First-principles data

crystal & symmetry & theory & lowest Γ-point phonon frequency excluding acoustic modes (imaginary reported as negative) [cm^-1] \\
\hline
Sc2RuNi & P4/mmm & LDA & 142.2 \\